Simulation summary

gas-phase dissociative ionization e⁻ + Rh(iPr-amd)(CO) → Rh(CO) + iPr-amd⁺ (rearranged) + 2 e⁻, iPr-amd: N,N'-diisopropylacetamidinato by B2GP-PLYP-D3(BJ)//ωB97X-D3(BJ) (remark: not checked against measurements) => thermodynamic energy threshold E_thr at 0 K 8.90 eV
the gas-phase ion-pair formation e⁻ + SiCl2(OSiH3) → SiCl(OSiH3)⁺ + Cl⁻ + e⁻ by r²SCAN-D4//ωB97X-D3(BJ) (remark: not checked against measurements) => thermodynamic energy threshold E_thr at 0 K 8.34 eV